First-principles data

r²SCAN run on Co2BeGe2 (Pnma, #62) finished: shear modulus μ = 90 GPa, Young's modulus (Y) = 232 GPa
r²SCAN run on URuSi (Pnma, #62), no spin finished: shear modulus μ = 58.8 GPa, Young's modulus (Y) = 160 GPa
r²SCAN run on LiNpO4 (C2/m), no spin finished: shear modulus μ = 38 GPa, Young's modulus (Y) = 95 GPa
r2SCAN+U run on Pb8BeMn8O11(BO3)7 (P1, #1) finished: shear modulus μ = 33 GPa, Young's modulus (Y) = 86 GPa
r2SCAN+rVV10 run on chalcopyrite AuInTe2 finished: shear modulus μ = 15 GPa, Young's modulus (Y) = 42 GPa
r²SCAN run on FeNiB2 (Pmc21), no spin finished: shear modulus μ = 160 GPa, Young's modulus (Y) = 410 GPa
r²SCAN run on MgZr2In4Sn (I4/mmm) finished: shear modulus μ = 24 GPa, Young's modulus (Y) = 64 GPa
r²SCAN run on GdTaNb3C5 (R3m, #160) finished: shear modulus μ = 187 GPa, Young's modulus (Y) = 454 GPa
r2SCAN+rVV10 run on Tl2SnSb2Se6 (P-3, #147) finished: shear modulus μ = 14 GPa, Young's modulus (Y) = 37 GPa
r²SCAN run on AmRu2P2 (I4/mmm, #139) finished: shear modulus μ = 65 GPa, Young's modulus (Y) = 158 GPa
r²SCAN run on CsRu2As2 (I4/mmm, #139) finished: shear modulus μ = 23 GPa, Young's modulus (Y) = 59 GPa
r²SCAN run on LiScGe (P-62m, #189) finished: shear modulus μ = 57.2 GPa, Young's modulus (Y) = 135 GPa
GGA-PBE run on RbLiS (P4/nmm) finished: shear modulus μ = 15 GPa, Young's modulus (Y) = 38 GPa
r2SCAN+rVV10 run on B2O3 (P21, #4) finished: shear modulus μ = 64 GPa, Young's modulus (Y) = 150 GPa; vs lab value: B2O3 (amorphous): Young's modulus 17 GPa; B2O3 (amorphous, glass): shear modulus 6.55 GPa (298 K)
r²SCAN run on EuIrGe2 (Cmcm, #63) finished: shear modulus μ = 30 GPa, Young's modulus (Y) = 81 GPa
r²SCAN run on EuGeSi (I41md) finished: shear modulus μ = 38 GPa, Young's modulus (Y) = 94 GPa
r²SCAN run on NaAl2OF5 (P4/mmm, #123) finished: shear modulus μ = 86 GPa, Young's modulus (Y) = 212 GPa
r²SCAN run on RbPt2HgTl (Pmmm, #47) finished: shear modulus μ = 23 GPa, Young's modulus (Y) = 61 GPa
r²SCAN run on CrRh2Te4 (C2/m, #12) finished: shear modulus μ = 35 GPa, Young's modulus (Y) = 90 GPa
r2SCAN+rVV10 run on Rb2Pd3S4 (Fddd) finished: shear modulus μ = 13 GPa, Young's modulus (Y) = 34 GPa
r²SCAN run on ScRhAl (Pnma, #62) finished: shear modulus μ = 38 GPa, Young's modulus (Y) = 105 GPa
r²SCAN run on antiperovskite Ca3BiN (Pm-3m, #221) finished: shear modulus μ = 52 GPa, Young's modulus (Y) = 120 GPa
r²SCAN run on CaNiSi (Pnma, #62) finished: shear modulus μ = 39 GPa, Young's modulus (Y) = 102 GPa
GGA-PBE run on Li2SrSiS4 (I-42m, #121) finished: shear modulus μ = 24 GPa, Young's modulus (Y) = 61 GPa